First-principles data

r2SCAN meta-GGA gives Ba₁₀YBi₉O₃₀ (space group #2) a Ba 5p orbital occupancy per atom of 5.9, a VBM-referenced center of mass of the occupied Ba 5p partial DOS of -11.95 eV, an Y 4d orbital occupancy per atom of 1.3, a VBM-referenced center of mass of the occupied Y 4d partial DOS of -3.32 eV, a Bi 6s orbital occupancy per atom of 1.3 and a VBM-referenced center of mass of the occupied Bi 6s partial DOS of -9.04 eV.

r²SCAN+U gives EuFeTeO₆ (space group #163) a Js of 1.10 T.